Simulation summary

hfac* + NH3* → Hhfac* + NH2* on Ru(0001), Hhfac: hexafluoroacetylacetone (enol), hfac: hexafluoroacetylacetonate by harmonic transition-state theory on RPBE//rev-vdW-DF2 (remark: a lower minimum lies just before the saddle) => log10(k_f/s⁻¹) at 200 °C, per site at unit coverages 2.4, log10(k_f/s⁻¹) at 300 °C, per site at unit coverages 4.0, log10(k_f/s⁻¹) at 400 °C, per site at unit coverages 5.2
aniline adsorbed on dried amorphous SiO2, with strained, exposed Si and 1.4 free OH per nm², molecular adsorption, coverage 0.69 nm⁻² by r2SCAN+rVV10 (remark: one small patch, and a learned potential made the glass; the surface is metastable, as it has a lower form) => Q_Bader(adsorbate), net 0.08 e, vacuum level shift upon adsorption -0.93 eV